Computed values

We ran one-shot HSE06 on r2SCAN+rVV10 orbitals and geometries on a slab model of the monoclinic HfO2 (-111) surface (P21/c, free-standing, 6 cation layers) ((2×1) surface supercell, unpassivated, 2 Y_Hf + 1 V_O per 87 Å², dopants in the top cation layer) (remark: the same calculation in r2SCAN+rVV10 missed its lab check) and found that its segregation energy from the film's middle (negative if favorable) is -1.192 eV per Y.